Within transition-state theory with Eckart tunneling on PW6B95-D3(BJ)//ωB97X-D3(BJ), the gas-phase formation of BCl2CH2CH3 and Al(C2H5)2Cl from BCl3 and Al(C2H5)3 via ligand exchange (remark: not checked against measurements; overstated, as the saddle lies below the reactants) is found to have a decadic logarithm of the reaction rate constant in cm³ per molecule per second at 100 °C in the high-pressure limit of -14.9, a decadic logarithm of the reaction rate constant in cm³ per molecule per second at 200 °C in the high-pressure limit of -14.9, a decadic logarithm of the reaction rate constant in cm³ per molecule per second at 300 °C in the high-pressure limit of -14.9 and a decadic logarithm of the reaction rate constant in cm³ per molecule per second at 400 °C in the high-pressure limit of -14.9.